Calculated properties

When Ge3C (space group P3m1) is calculated with PBE+D3(BJ) (remark: doubtful), the N(E) within ~0.4 eV of EF is 0.154 states/eV per atom.
When a substitutional cadmium impurity at the iridium site (Cd_Ir) in A15 Ti₃Ir (space group Pm3̄n) (12.5% Cd) is calculated with LDA, the N(E) within ~0.4 eV of EF is 1.294 states/eV per atom.